Compound	Symmetry	Theory	Result
PSZr	Immm, #71	DFT (r2SCAN)	shear modulus μ 76.4 GPa; E-modulus 189 GPa; Poisson's ratio σ 0.24; ρ_calc 4.70 g/cm3; bulk modulus of elasticity 117 GPa; universal elastic anisotropy (A_U) 0.31
MgNbSc2	Cmmm, #65	DFT (r2SCAN)	Fermi-level density of states 0.98 per eV per atom
AlCo2Fe	P4/mmm, #123	DFT (r2SCAN)	shear modulus μ 120 GPa; E-modulus 300 GPa; Poisson's ratio σ 0.25; ρ_calc 7.30 g/cm3; bulk modulus of elasticity 199 GPa; universal elastic anisotropy (A_U) 0.45
Ga2GeS	I-42d, #122	DFT (r2SCAN)	energy spacing of the two uppermost valence bands 0.00 eV
ScMgPd2	P4/mmm	DFT (r2SCAN)	bare conduction-electron plasma energy E_p 6.25 eV; unscreened plasma energy (minimum over polarisation directions) 6.03 eV; lowest bulk plasmon energy 9.32 eV; LSPR quality factor −ε′/ε″ (λ = 633 nm) 0.46; solar absorptivity of the opaque material 35 %; visible light transmittance of a 10 nm film 43 %
Au4GaZn	Cmc2_1, #36	DFT (r2SCAN)	formation enthalpy -0.14 eV atom⁻¹
C6H6IN	P3_2, #145	r2SCAN+rVV10	energy spacing of the two uppermost valence bands 0.01 eV
Nb6AlSn	Amm2	DFT (r2SCAN)	real dielectric function ε_1(633 nm) -0.02; imaginary permittivity ε″ at 633 nm 26
K2P2S7Sc	P-1, #2	r2SCAN+rVV10 shifted to the HSE06 gap	absorption threshold for vertical transitions at α = 1 μm⁻¹ 3.34 eV; calculated blueshift of the absorption onset from the bandgap 0.10 eV; absorption threshold for vertical transitions at α = 10 μm⁻¹ 3.65 eV; α at 589 nm (direct transitions only) 0.00 per μm; maximum theoretical PV efficiency for a 0.5-micrometer-thick absorber (direct absorption only) 2.0 %
Cu2Mo(NH3)4(CN)8	Fdd2, #43	r2SCAN+rVV10	Cu 3d electron count per atom (filled states) 9.3; centroid of the occupied Cu 3d PDOS (E_VBM = 0) -2.79 eV; Mo 4d electron count per atom (filled states) 4.9; centroid of the occupied Mo 4d PDOS (E_VBM = 0) -4.08 eV; C 2p electron count per atom (filled states) 2.4; centroid of the occupied C 2p PDOS (E_VBM = 0) -4.35 eV
InGeF5	Immm	DFT (r2SCAN)	in-plane electron effective mass 0.89 m_e; conduction-band density-of-states effective mass 1.4 m_e; 300 K effective density of conduction-band states N_C 4.1e+19 cm⁻³; energy distance from the lowest conduction band to the next 1.78 eV; valence-band hole effective mass 1.5 m_e; hole mass m_h along the layers 1.0 m_e
InNi3Se2Sn	R-3m, #166	DFT (r2SCAN)	real dielectric function ε_1(633 nm) 2.8; imaginary permittivity ε″ at 633 nm 14
AlHf2V	P4/mmm, #123	DFT (r2SCAN)	bare conduction-electron plasma energy E_p 3.23 eV; unscreened plasma energy (minimum over polarisation directions) 2.87 eV; lowest bulk plasmon energy 16.97 eV; solar absorptivity of the opaque material 47 %; visible light transmittance of a 10 nm film 18 %; hyperbolic window width 0.00 eV
CrGa2Pt9	P4/mmm, #123	DFT (r2SCAN)	calculated E_g 0.00 eV
Ta2O3(SO3)2	P21/c	r2SCAN + SOC	energy separation of the spin-split valence bands 0.00 meV; linear-in-k valence-band spin-splitting parameter 0.00 eV Å; energy separation of the spin-split conduction bands 0.00 meV; spin-splitting parameter α of the conduction band 0.00 eV Å
GeO5Sr3	P4/ncc, #130	r2SCAN shifted to the HSE06 gap	long-wavelength index of refraction 1.79; optical permittivity ε_opt 3.19; refractive index at 589 nm 1.81; birefringence Δn at long wavelengths 0.018; birefringence Δn at 589 nm 0.019; Abbe number (ν_d) 45